Simulation summary

Formula  Case  Functional  Remark  Harmonic frequency [cm⁻¹]
(101)-oriented alpha-cristobalite SiO2 with 4.9 Q3 Si-OH surface sites per nm²  band of the bend of OH bonded to Sn (mixed with the Si-O stretch of OH bonded to Si; motion of the slab's own bonds; the higher in wavenumber of 2 such; one mode per cell) at the reacting site before the step Sn-O-H* + HfCl4 → Sn-O-HfCl3* + HCl (earlier: SnCl4 binds at O-H and loses Cl as HCl, then H2O replaces the grafted group's Cl with OH, releasing HCl (three times)), in-plane cell area of 1.6 nm²  PBEsol  such values missed their lab check in r2SCAN+rVV10  977